Computed values

Ru(CH3C(O)CHC(CH2)O)(acac) adsorbed on Ru(0001), acac: acetylacetonate by rev-vdW-DF2 -> net charge of the adsorbed species by Bader analysis -1.25 e, work function shift on adsorption at 1 adsorbate per 1.59 nm² -1.03 eV, harmonic ν$_{max}$ of the adsorbate 3083 cm⁻¹
CCO adsorbed on Mo(321) by rev-vdW-DF2 -> net charge of the adsorbed species by Bader analysis -1.71 e, work function shift on adsorption at 1 adsorbate per 1.11 nm² 0.21 eV, harmonic ν$_{max}$ of the adsorbate 1279 cm⁻¹